Computed values

With r2SCAN, we obtain for AgLaO2 (silver lanthanum oxide) [R-3m] a volume per atom of 19.4 Å³/atom.
Calculations on Pt5PbP [P4/mmm] (+1.2% biaxial strain in the (110) plane) with SG4 yield a volume per atom of 16.3 Å³/atom.
Calculations on NaLu2NbO6 (sodium lutetium niobium oxide) [P21/c] with PBEsol (remark: without LO-TO splitting) yield a highest-frequency Γ mode without LO–TO splitting of 738 1/cm.
Calculations on TiNb2Ru4Al [R-3m] (-1% biaxial strain in the (0001) plane) with r2SCAN yield a strain perpendicular to the (0001) plane of 0.908 %.
With r2SCAN, we obtain for CrPd9Ag2 [P4/mmm] (spins ferromagnetic) (remark: doubtful) a net magnetization of 0.26 μ_B/atom.
With MACE-MPA-0 (machine-learned potential), we obtain for cubic CsFeO2 (remark: not the ground state) a volume per atom of 21.2 Å³/atom.
Calculations on Hf2VS2Se4 [Cm] (-1% biaxial strain in the (001) plane) with rev-vdW-DF2 yield a net magnetization of 0.13 μ_B/atom.
Calculations on Mn2Pd2Ni3 intermetallic [C2/m] with r2SCAN yield a net magnetization of 1.50 μ_B/atom.
With AM05, we obtain for Ba2RuFeO6 (barium ruthenium iron oxide) [Fm-3m] a net magnetization of 0.68 μ_B/atom.
Calculations on PuGe3 (plutonium germanide) [P4/mmm] with MACE-MPA-0 (machine-learned potential) yield a ΔE_f of -0.43 eV atom⁻¹.
Calculations on AsCaCuF [P4/nmm] (uniaxially strained by +0.5% along [100]) with r2SCAN yield a lattice parameter c of 9.058 Å, a density ρ of 5.015 g/cm3, an avg. NN distance r_NN of 2.382 Å, a shortest Ca–neighbor distance in the first coordination shell of 2.316 Å, a longest center-to-vertex distance in the Ca coordination polyhedron of 2.322 Å and an average lateral strain of -0.189 %.
With rev-vdW-DF2, we obtain for rhombohedral P (biaxially strained by -2% in the (0001) plane) an electronic DOS in a window of about ±0.2 eV centered on the Fermi energy of 0.176 states/eV per atom, a ⟨v_F⟩ of 6.926 10⁵ m/s, an elastic strain energy of 7.594 meV per atom and a ⟨σ_∥⟩ (tension positive) of -3.796 GPa.
Calculations on wolframite-type GaTaO4 [P2/c] (+3% biaxial strain in the (001) plane, other dimensions held) with r2SCAN yield a calculated minimum direct energy gap of 4.106 eV.
With r2SCAN, we obtain for Cl6GeSr [R-3m] (remark: doubtful) a hole effective mass (harmonic mean over directions) of 2.308 m_0.
Calculations on CoPtNi4 intermetallic [C2/m] with r2SCAN (remark: doubtful: it includes the strain energy of another functional's geometry) yield a ΔE_f of -0.06 eV atom⁻¹.
With sX-LDA, we obtain for Al2PAs [R-3m] (on the lattice of Ga2PAs) a calculated minimum direct energy gap of 0.881 eV.
With r2SCAN, we obtain for AsAuO2Zr4 [P-6m2] a ΔE_f of -1.70 eV atom⁻¹.
Calculations on C24H22N2O4 [P-1] with r2SCAN+D3(BJ) yield a hole effective mass (harmonic mean over directions) of 3.060 m_0.
With PET-OMAD-S (machine-learned potential), we obtain for Sr2IrPt3In4 intermetallic [P-4m2] a Hill-averaged shear modulus G_H of 12.58 GPa, a Young's modulus E in the Hill approximation of 36.05 GPa, an elastic stiffness c11 of 106.6 GPa, an elastic stiffness c12 of 67.07 GPa, an elastic stiffness c13 of 89.40 GPa and an elastic stiffness c33 of 132.2 GPa.
With r2SCAN-L, we obtain for pyrite LiO2 (at 2.5 GPa) an electronic DOS in a window of about ±0.4 eV centered on the Fermi energy of 1.212 states/eV per atom.
With EAM (force field), we obtain for W4Ni3 intermetallic [P6/mmm] a Hill-averaged shear modulus G_H of 98.00 GPa, a Young's modulus E in the Hill approximation of 254.4 GPa, an elastic stiffness c11 of 391.8 GPa, an elastic stiffness c12 of 160.4 GPa, an elastic stiffness c13 of 106.3 GPa and an elastic stiffness c33 of 367.1 GPa.
With HSE06, we obtain for GeBiSbSe4 [Cm] a calculated energy band gap of 0.38 eV.
With DD-RSH-CAM, we obtain for F4O2Os [P61] ((0001) plane strained biaxially by +1.5%, remaining dimensions unchanged) a calculated energy band gap of 6.18 eV.
Calculations on Ag4BaAs2 [R-3m] with SevenNet-l3i5 (machine-learned potential) yield a ΔE_f of -0.36 eV atom⁻¹.